crystal, system, method, remark, unit-cell parameter a [Å], lattice constant c [Å]
"lutetium-doped AlN, hexagonal BN-like polymorph with planarity enforced, 8.33% cation-site doping", "in-plane cell vectors of the wurtzite phase's (0001) plane scaled by +1% biaxial strain, one special quasi-random Al₄₄Lu₄N₄₈ cell", r2SCAN, not checked against measurements, 3.192, 4.436